DFT results

1. GaInO₄Zn in R3m, erbium substituting for zinc, ordered model, q = +1, n_def = 1×10²⁰ cm⁻³, T = 300 K, BTE-RTA without phonon-carrier scattering: HSE06 (partly with r2SCAN force constants) + T-matrix and Boltzmann transport (remark: the same calculation in r2SCAN missed its lab check on dopants that give free carriers; the defect's scattering is probably a little low; the real, disordered material conducts heat much less well) phonon mean free path (below which 50% of the heat is carried) 170 nm